Computed values

compound & space group & case & measured & functional & remark & result \\
\hline
Au$_{3}$In$_{4}$Sn$_{2}$ & I$\bar{4}$m2 & C$_{i}^{×}$, periodic cell with 45 atoms & - & r2SCAN & - & density of states within about 0.4 eV of the Fermi level 0.335 states/eV per atom \\
CoPt$_{2}$Cu(100) surface & I4/mmm & thickness t = 7.6 Å & - & v2-sregTM & - & net magnetic moment 0.63 μB/atom \\
ZnTa$_{2}$N$_{4}$ & I4$_{1}$/amd & Ga$_{Zn}$, 1 of 4 replaced & - & r2SCAN & - & lattice constant a 6.159 Å; lattice constant c 8.710 Å; mean distance from the doped site to its 4 nearest neighbours 1.985 Å; change in volume per atom -0.616 % \\
Mg$_{3}$Au & P6$_{3}$cm & Cu$_{Au}$, 1 of 6 replaced & - & r2SCAN & - & lattice constant a 8.018 Å; lattice constant c 8.505 Å; mean distance from the doped site to its 11 nearest neighbours 2.903 Å; change in volume per atom -0.768 % \\
NbPtB & Cmcm & neutral Nb vacancy, 30-atom cell, from the pure elements & - & HSE06 & doubtful: it includes the strain energy of another functional's geometry & formation energy 4.77 eV \\
dicalcium germanate & Fddd & - & - & HSE06 & - & mean electron effective mass 0.42 m_e \\
HfAgZn & P4/nmm & - & - & SevenNet-0 (machine-learned potential) & doubtful: it relaxed to a cell whose proportions differ from the given one's by over 8% & formation energy -0.12 eV/atom \\
Zr4Co & Ibam & (010) surface, 12.6 Å film & - & N12 & - & work function 3.21 eV \\
SrSn$_{2}$Te$_{3}$ & Pmc2$_{1}$ & - & - & BEEF-vdW & doubtful: it includes the strain energy of another functional's geometry & formation energy -0.71 eV/atom \\
NiCd$_{3}$(111) surface & Pm$\bar{3}$m & thickness t = 4.7 Å & - & PBEsol & - & surface energy 0.75 J/m2 \\
FeTeSe & P2/m & - & - & r2SCAN & - & lattice constant a 5.065 Å; lattice constant b 3.744 Å; lattice constant c 6.021 Å \\
V$_{3}$Ni$_{4}$Si$_{4}$ & Immm & v$_{Ni}^{×}$, periodic cell with 33 atoms & - & r2SCAN & - & density of states within about 0.4 eV of the Fermi level 0.782 states/eV per atom \\
ZrSnO$_{4}$ & I$\bar{4}$m2 & - & - & HSE06 & - & calculated band gap 5.04 eV \\
AgCr4AlS8 & F-43m & neutral Ag interstitial, 28-atom cell & - & r2SCAN & not the ground state; doubtful: the moment doesn't fit the electron count, so bands are partly filled on this k-mesh & net spin moment of the cell 24.89 μB; largest spin moment on one atom 3.048 μB \\
ScNb$_{2}$Rh$_{9}$ & P4/mmm & - & - & MACE-MPA-0 (machine-learned potential) & - & formation energy -0.56 eV/atom \\
YMn2Si2 & #139 & - & ordered moment = 2.4 μB (for Mn) & vdW-DF-C09 & - & density of states within about 0.2 eV of the Fermi level 0.531 states/eV per atom; spin polarisation near the Fermi level -4.74 %; largest spin moment on one atom 1.798 μB \\
Ru2Si & Pnma & Ag substituting for Si, 1 in 8 & - & revTPSS & - & density of states within about 0.4 eV of the Fermi level 0.899 states/eV per atom \\
corundum-type gallium sesquioxide & - & Br$_{O}$, 1 of 24 replaced & - & AM05 & doubtful: it includes the strain energy of another functional's geometry & substitution energy 6.33 eV \\
layered perovskite NaLaTiO$_{4}$(100) surface & - & thickness t = 3.7 Å & - & HSE06 & - & surface energy 0.71 J/m2 \\
Rb$_{4}$SSe & R$\bar{3}$m & V$_{S}^{×}$, periodic cell with 24 atoms & - & HSE06 & - & mean outward shift of the defect site's first shell of neighbours 0.136 Å; largest shift of a host atom 0.151 Å \\
Ti8Pd2CoCu & C2/m & - & - & EAM (force field) & - & elastic Debye temperature 294.5 K \\
thortveitite-type Mn2P2O7 & C2/m & Au substituting for Mn, 1 in 8 & - & r2SCAN & not the ground state & substitution energy 5.34 eV \\
Ru$_{2}$ZnAl$_{3}$(110) surface & P4/mmm & thickness t = 8.8 Å & - & r2SCAN & - & density of states within about 0.2 eV of the Fermi level 0.329 states/eV per atom \\
LaCuIn$_{2}$(110) surface & Cmcm & thickness t = 8.3 Å & - & r2SCAN+SOC & - & surface energy 1.03 J/m2 \\